Computed values

Within LDA, CaTaO2 (C2/m) (remark: doubtful: it includes the strain energy of another functional's geometry) is found to have an E_f of -2.5 eV per atom.

Within PBEsol, SnIn2GeP4 (Fmm2) is found to have an E_f of 0.0 eV per atom.